Calculated properties

## Cs2Pb2Cl5F in Amm2
r2SCAN+rVV10 results
electron density of states mass: 0.71 m_e
effective density of conduction states at 300 K: 1.5e+19 per cm³
distance to the next conduction band: 0.24 eV
hole mass: 0.33 m_e
hole density of states mass: 0.35 m_e
effective density of valence states at 300 K: 5.1e+18 per cm³